Computed values

- Li6YLuAs4 (space group C2/m), (100) plane strained biaxially by +1%: PET-OMat-S (machine-learned potential) softest optical mode frequency at q = 0 (negative if unstable) 79.36 cm^-1
- AlBNP (space group Pmm2): r2SCAN softest optical mode frequency at q = 0 (negative if unstable) 274.2 cm^-1
- Hg2Cd4S3Se3 (space group P3m1), lattice parameters set to Hg2Zn4S3Se3 values: r2SCAN softest optical mode frequency at q = 0 (negative if unstable) -27.03 cm^-1
- AlBN2 (space group Cm), (001) plane strained biaxially by +0.75%: rev-vdW-DF2 softest optical mode frequency at q = 0 (negative if unstable) 243.5 cm^-1, Tr(κL)/3 at room temperature 182.5 W/mK, direction-averaged lattice contribution to the thermal conductivity at room temperature with every element isotopically pure 188.2 W/mK